First-principles data

* PbSnS2 (010) (space group No. 12), 16.4 Å slab: r2SCAN+SOC (remark: doubtful: it includes the strain energy of another functional's geometry) surface energy 0.14 J/m2
* BaSr2FeO5 (space group Immm), (010) surface, 5.8 Å film: HSE (remark: doubtful: it includes the strain energy of another functional's geometry) surface energy 1.00 J/m2